Computed values

Formula	Case	Functional	Shortest bond length Ti-F [Å]	Longest bond length Ti-F [Å]	Bond length Ti-O (to the surface) [Å]	Height above the adsorbate-free surface's top heavy atom [Å]
hydroxylated α-Al2O3(0001), with 15.3 bridging OH per nm²	Ti atom (bonded to 4 F, and to O of the surface) of intact adsorbed TiF4, coverage 0.73 per nm²	r2SCAN+rVV10	1.77	1.86	1.96	2.2